DFT results

Formula, Space group, Functional, Result
stannous sulfide, #63, r2SCAN with spin–orbit coupling, valence spin splitting 0.00 meV; valence spin splitting coefficient α 0.00 eV Å; conduction spin splitting 0.00 meV; conduction spin splitting coefficient α 0.00 eV Å
RaPdO2, #63, r2SCAN with spin–orbit coupling, valence spin splitting 0.00 meV; valence spin splitting coefficient α 0.00 eV Å; conduction spin splitting 0.00 meV; conduction spin splitting coefficient α 0.00 eV Å
FrYPo2, #194, r2SCAN with spin–orbit coupling, valence spin splitting 0.00 meV; valence spin splitting coefficient α 0.00 eV Å; conduction spin splitting 0.00 meV; conduction spin splitting coefficient α 0.00 eV Å
SrMgF4, Cmc21, r2SCAN with spin–orbit coupling, valence spin splitting 6 meV; conduction spin splitting 0.00 meV
Rb2HfCl4F2, #12, r2SCAN with spin–orbit coupling, valence spin splitting 0.00 meV; valence spin splitting coefficient α 0.00 eV Å; conduction spin splitting 0.00 meV; conduction spin splitting coefficient α 0.00 eV Å
BaZr3O4F6, Fm-3m, r2SCAN with spin–orbit coupling, valence spin splitting 0.00 meV; valence spin splitting coefficient α 0.00 eV Å; conduction spin splitting 0.00 meV; conduction spin splitting coefficient α 0.00 eV Å
Ba2GaSiP, #11, r2SCAN with spin–orbit coupling, valence spin splitting 0.00 meV; valence spin splitting coefficient α 0.00 eV Å; conduction spin splitting 0.00 meV; conduction spin splitting coefficient α 0.00 eV Å
C13H18N4O3, C2/c, r2SCAN with spin–orbit coupling, valence spin splitting 0.00 meV; valence spin splitting coefficient α 0.00 eV Å; conduction spin splitting 0.00 meV; conduction spin splitting coefficient α 0.00 eV Å
greenockite (cadmium monosulfide), -, r2SCAN with spin–orbit coupling, valence spin splitting 0.00 meV; conduction spin splitting 0.00 meV
Y3SBr7, #156, r2SCAN with spin–orbit coupling, valence spin splitting 6 meV; valence spin splitting coefficient α 0.08 eV Å; conduction spin splitting 0.00 meV
BaYGaS4, #11, r2SCAN with spin–orbit coupling, valence spin splitting 0.00 meV; valence spin splitting coefficient α 0.00 eV Å; conduction spin splitting 0.00 meV; conduction spin splitting coefficient α 0.00 eV Å
Ba2LaSbO6, Pn-3, r2SCAN with spin–orbit coupling, valence spin splitting 0.00 meV; valence spin splitting coefficient α 0.00 eV Å; conduction spin splitting 0.00 meV; conduction spin splitting coefficient α 0.00 eV Å
K2Cd2TeSe2, #12, r2SCAN with spin–orbit coupling, valence spin splitting 0.00 meV; valence spin splitting coefficient α 0.00 eV Å; conduction spin splitting 0.00 meV; conduction spin splitting coefficient α 0.00 eV Å
TlSrInF6, Imma, r2SCAN with spin–orbit coupling, valence spin splitting 0.00 meV; valence spin splitting coefficient α 0.00 eV Å; conduction spin splitting 0.00 meV; conduction spin splitting coefficient α 0.00 eV Å
magnesium metavanadate, #15, r2SCAN with spin–orbit coupling, valence spin splitting 0.00 meV; valence spin splitting coefficient α 0.00 eV Å; conduction spin splitting 0.00 meV; conduction spin splitting coefficient α 0.00 eV Å
C13H14BrNO3, #5, r2SCAN with spin–orbit coupling, valence spin splitting 4 meV; conduction spin splitting 0.00 meV